[DFT (r2SCAN)] NbSn6Zr11 (11-22) (P-31m, no. 162): work function = 3.96 eV